Calculated properties

PBEsol on HSE06 geometries run on HfZrO4 [Pc], Ga on Hf's site next to Ta on Hf's site, polar orthorhombic phase, Hf and Zr in alternate (001) planes, charge -1, spin 1/2, about C1 symmetry, nucleus: Ta with 7 O at 1.98 to 2.33 Å, part of the defect and with the most spin (remark: transition-metal guests' couplings missed their lab check; the orbital term is left out, and may be large; the isotropic part lacks core polarization) finished: axial component b of the ¹⁸¹Ta hyperfine tensor (A∥ = A_iso + 2b) = -62.9 MHz
DD-PBE0 on HSE06 geometries run on o-HfO2 [Pca21, orthorhombic], Ta_Hf-Sr_Hf complex, charge -2, spin 1/2, about C1 symmetry, nucleus: Ta with 7 O at 1.90 to 2.30 Å, part of the defect and with the most spin (remark: transition-metal guests' couplings missed their lab check; the electron may be partly the host's own; the orbital term is left out, and may be large; the isotropic part lacks core polarization) finished: axial component b of the ¹⁸¹Ta hyperfine tensor (A∥ = A_iso + 2b) = -74.5 MHz